Crystal, Symmetry, Case, Functional, Remark, net spin moment [μB/atom], observed
Co5Fe(010), Cmmm, 15.8 Å thin film, HSE06, -, 2.09, -
Sr2CoPtO6, I4/m, "(100) surface, 10.5 Å film", PBEsol, -, 0.30, -
GeNi5, C2/m, -, r2SCAN+rVV10, -, 0.31, -
Ba2LaO6Rh(110), Fm-3m, 9.0 Å thin film, PBEsol, -, 0.20, -
Cu2NiPd(11-20), R-3m, 5.2 Å thin film, AM05, -, 0.12, -
Cs2F6FeRb(110), Fm-3m, 9.7 Å thin film, HSE06, -, 0.50, -
FeGeRh2, I4/mmm, -, PBEsol, -, 0.93, "FeGeRh2 (phase not stated): saturation moment per atom 0.547 μB (77 K, in 3 kOe)"
Ag3Al3Co(11-20), R3m, 4.3 Å thin film, r²SCAN, -, 0.27, -
AlFeMnMo(110), F-43m, 6.1 Å thin film, rMS-RPBEl, -, 0.65, -
Cs2InCrI3Cl3, Fmm2, -, optPBE-vdW, -, 0.30, -
Nb2Co2In, P4/mbm, "(100) surface, 3.5 Å film", vdW-DF, -, 0.60, -
DyS, Fm-3m, "(110) surface, 3.9 Å film", r²SCAN, not the ground state, 2.21, -